DFT results

When the neutral $\mathrm{V_{O}}$ defect (next to 4 Cr) in magnesium chromium oxide (MgCr$_2$O$_4$) (Cmcm) (42-atom host supercell) is calculated with DFT (PBEsol) (remark: not the ground state), the net spin moment of the cell is 36 μB and the largest spin moment on one atom is 2.498 μB.
We ran DFT (r2SCAN) on the (11-20) surface of TiPdGe (P-6m2) (4.3 Å film) and found that its mean distance to the nearest neighbour is 2.609 Å, its distance between the film's outermost nuclei is 2.408 Å and its shortest distance between two atoms is 2.562 Å.
We ran DFT (r2SCAN) on the neutral $\mathrm{Au_{i}}$ defect in SrAu$_2$AgZn$_2$ intermetallic (P$\bar{3}$m1) (36-atom host supercell) and found that its density of states within about 0.4 eV of the Fermi level is 0.368 states/eV per atom.
When SnPt$_7$Al$_4$ intermetallic (Cm) (pair in the far arrangement) is calculated with CHGNet 0.3.0 (machine-learned potential), the interaction energy of the pair (negative for attraction) is 0.249 eV.
We ran DFT (r2SCAN) on a neutral Y antisite on the Al site (12-fold site) in tetragonal Al₅Mn₂Y (I4/mmm, #139) (calculated in a cell of 32 atoms) (remark: doubtful) and found that its net spin moment of the cell is 25.46 μB.
We ran DFT (r2SCAN) on the neutral $\mathrm{Ca_{Ga}}$ defect (4-fold site) in CaAuZnGa$_2$ intermetallic (Imm2) (25-atom host supercell) and found that its mean outward shift of the defect site's first shell of neighbours is 0.180 Å and its largest shift of a host atom is 0.298 Å.
When Bi substituting for Hf in HfNi2Si2 (I4/mmm) (1 in 5) is calculated with vdW-DF2, the density of states within about 0.4 eV of the Fermi level is 0.527 states/eV per atom.
We ran DFT (LDA) on the (100) surface of Y2Al3Si2 (C2/m) (19.8 Å film) (remark: doubtful: it includes the strain energy of another functional's geometry) and found that its surface energy is 1.4 J/m2.